Simulation summary

| Crystal | Space group | Case | Functional | Remark | Result |
|---|---|---|---|---|---|
| orthorhombic Ag2SnTe3 (110) | Cmc21 | 6.7 Å thin film | DFT-LDA | - | EA 4.4 eV |
| hexagonal BiCHf2 | P63/mmc | - | r²SCAN+SOC | - | density of states within about 0.2 eV of the Fermi energy 0.429 states/eV per atom |
| tetragonal Ba2CuO4 (001) | I4/mmm | 6.4 Å thin film | DFT (r2SCAN) | - | E_surf 0.4 J/m2 |
| orthorhombic CHf6N5 | Cmmm | - | hybrid DFT (HSE06) | - | calculated band gap 0.0 eV |
| hexagonal Cu3MgZn2 (10-10) | P63/mmc | 7.2 Å thin film | hybrid DFT (HSE06) | doubtful: it includes the strain energy of another functional's geometry | E_surf 1.4 J/m2 |
| rhombohedral F6PbPd | R-3m | - | PET-MAD-S 1.6 (machine-learned potential) | - | ΔEf -1.9 eV/atom |
| Sc3Ga2N5 | Immm | (010) surface, 4.4 Å film | hybrid DFT (HSE06) | - | E_surf 1.0 J/m2 |
| ZnVO3 | Cmcm | - | TM | - | net magnetic moment μ 0.2 μ_B/atom |
| tetragonal Al2Co3Si | P4/mmm | - | MACE-MPA-0 (machine-learned potential) | - | bulk modulus K 204 GPa |
| hexagonal AuC2Ti4Zn | P-6m2 | B on the C site, substitution level 1/8 | DFT (r2SCAN) | - | unit cell dimension a 3.064 angstrom; unit-cell edge length c 13.65 angstrom; mean dopant–neighbour distance over the 6 closest atoms 2.159 angstrom; relative change in mean atomic volume 0.823 % |
| hexagonal CdGdPd | P-62m | - | hybrid DFT (HSE06) | - | density of states within about 0.4 eV of the Fermi energy 0.538 states/eV per atom; spin polarization near EF 13.58 %; max. atomic spin moment ms 7.252 μ_B |
| tetragonal MgPt2W | P4/mmm | Cd on the Mg site, substitution level 1/8 | r²SCAN-L | - | density of states within about 0.4 eV of the Fermi energy 0.504 states/eV per atom |